Calculations on a (11$\bar{2}$0) slab of BaPdZnAl (R3m, #160) (10.9 Å slab) with HSE06 (remark: doubtful: it includes the strain energy of another functional's geometry) yield a surface energy of 0.8 J/m².
Calculations on Ti$_{6}$PdSb (Pm$\bar{3}$, #200) with r2SCAN yield a density of states within about 0.4 eV of the Fermi level of 1.062 states/eV per atom.
With HSE06, we obtain for S replacing O (next to 1 Zn) in Sr$_{2}$CoZnO$_{2}$Se$_{2}$ (Cm, #8) (site fraction 1/8) (remark: doubtful: it includes the strain energy of another functional's geometry) a substitution energy of 2.1 eV.
Calculations on the (101) surface of Ta4FePt (P4/mcc) (3.9 Å film) with PBEsol yield a surface energy of 2.9 J/m².
Calculations on a sheet of MgCdI4 (P2/m) (1 layer) with HSE06+D3 yield an ionization potential of 7.0 eV.
With PBEsol, we obtain for a (10$\bar{1}$0)-cut slab of Mn$_{2}$Ge (slab thickness of about 14 Å) a lattice constant a of 4.110 Å, a lattice constant b of 4.976 Å, a mean distance to the nearest neighbour of 2.422 Å and a height between the outermost atoms of 13.38 Å.
With HSE06, we obtain for Au replacing Ag in La$_{3}$Pt$_{7}$Ag$_{2}$ (C2/m, #12) (site fraction 1/6) a density of states within about 0.4 eV of the Fermi level of 0.427 states/eV per atom.
Calculations on Au replacing Co in VIrCoGa (F$\bar{4}$3m, #216) (site fraction 1/8) with TM (remark: doubtful: it includes the strain energy of another functional's geometry) yield a substitution energy of 1.8 eV.
With PBEsol+SOC, we obtain for a (001)-cut slab of Ta$_{2}$Rh$_{2}$In (thickness ≈ 8 Å, indices referred to the ordered cell, Mo substituted for the outermost Ta) a work function of 4.3 eV.
Calculations on Hf replacing Zr (14-fold site) in Zr$_{9}$Mo$_{4}$O$_{3}$ (P6$_{3}$/mmc, #194) (site fraction 1/18) with r2SCAN+D3(BJ)-ATM yield a substitution energy of 0.0 eV.
Calculations on a (11$\bar{2}$0) slab of KBS$_{2}$ (R$\bar{3}$c, #167) (7.8 Å slab) with r2SCAN yield an ionization potential of 4.4 eV.
Calculations on ZrCoGe (Pnma, #62) with PET-OMat-S (machine-learned potential) yield a formation energy of -0.7 eV per atom.
With HISS, we obtain for a (1 0 0) slab of Nb$_{5}$W$_{2}$ (I4/mmm, #139) (4.8 Å slab) a density of states within about 0.2 eV of the Fermi level of 0.587 states/eV per atom.
With PBEsol, we obtain for Zn replacing Pd (site 5 of 5) in MnPd$_{12}$Au$_{3}$ (P4/mmm, #123) (site fraction 1/24) (remark: doubtful) a net spin moment of the cell of 9.498 μB.
With GW (G₀W₀@r2SCAN), we obtain for Fe replacing Si in SiWO$_{5}$ (C2/c, #15) (site fraction 1/4) a calculated widest gap near the Fermi level of 1.919 eV and a calculated gap between filled and empty levels of 1.919 eV.
With PET-OMat-S (machine-learned potential), we obtain for Sr$_{4}$CrMoO$_{8}$ (Cmmm, #65) a volume of 14 Å³ per atom.
Calculations on a (1 0 0) slab of Ta$_{3}$WMo$_{2}$ (Cmmm, #65) (4.6 Å slab) with HSE06 yield a work function of 4.8 eV.
With PET-MAD-S 1.6 (machine-learned potential), we obtain for B replacing P (next to 3 Mo and 3 W) in TaW$_{2}$MoP$_{4}$ (P3m1, #156) (site fraction 1/16) a substitution energy of 0.7 eV.
With r2SCAN, we obtain for a (1 0 0) slab of MnPd$_{2}$Ga (I4/mmm, #139) (5.9 Å slab) a density of states within about 0.2 eV of the Fermi level of 0.513 states/eV per atom, a spin polarisation near the Fermi level of -16.04 % and a largest spin moment on one atom of 4.480 μB.
With PBEsol, we obtain for TiPd$_{7}$Cu$_{4}$ (P$\bar{3}$m1, #164) a density of states within about 0.4 eV of the Fermi level of 0.669 states/eV per atom.
With r2SCAN, we obtain for Ga$_{2}$Al$_{9}$InP$_{6}$Sb$_{6}$ (P1, #1) (middle dopant–dopant configuration) (remark: doubtful: the reference from which the result counts may be unsound) an interaction energy of the pair (negative for attraction) of 0.102 eV.
Calculations on HfTi$_{3}$Ni$_{2}$Si$_{4}$ (Amm2, #38) with SCAN (remark: doubtful: it includes the strain energy of another functional's geometry) yield an energy of mixing from Ti2NiSi2 and Hf2NiSi2 in the P4/mbm structure of 0.931 meV/atom.
Calculations on Sr$_{2}$CuO$_{2}$ClI (I4mm, #107) with PBEsol yield a formation energy of -2.0 eV per atom.
Calculations on Fe$_{2}$Nb$_{2}$O$_{7}$ (C2/m, #12) with r2SCAN+rVV10 yield a net magnetic moment of 0.7 μB per atom.
With MACE-MPA-0 (machine-learned potential), we obtain for Ga$_{3}$B$_{2}$NP$_{4}$ (R3m, #160) a formation energy of -0.1 eV per atom.
With LDA, we obtain for S replacing O (site 1 of 2) in Ir$_{2}$CuO$_{6}$ (P4$_{2}$/mnm, #136) (site fraction 1/24) a density of states within about 0.4 eV of the Fermi level of 0.658 states/eV per atom.
With SOGGA, we obtain for a (1 0 0) slab of CoNi$_{2}$Al$_{4}$ (C2/m, #12) (8.7 Å slab) (remark: doubtful: it includes the strain energy of another functional's geometry) a surface energy of 1.8 J/m².
Calculations on LiLa$_{2}$AuO$_{2}$Te$_{2}$ (P$\bar{4}$m2, #115) with vdW-DF-cx yield a calculated widest gap near the Fermi level of 1.265 eV and a calculated gap between filled and empty levels of 1.265 eV.
With HISS+SOC, we obtain for Sn$_{4}$OF$_{6}$ (P2$_{1}$2$_{1}$2$_{1}$, #19) a calculated band gap of 4.4 eV.
Calculations on a neutral Te-on-Sb antisite in AuSbTe$_{2}$ (Cmmm, #65) (pure-element reservoirs, 32-atom supercell) with PET-OMAD-S (machine-learned potential) yield a formation energy of -0.1 eV.
With r2SCAN, we obtain for Ir replacing Ru in NbRuNiAl (I$\bar{4}$m2, #119) (site fraction 1/8) a substitution energy of -0.4 eV.
With rev-vdW-DF2, we obtain for TaW$_{3}$Se$_{7}$Te (P3m1, #156) a density of states within about 0.4 eV of the Fermi level of 0.265 states/eV per atom.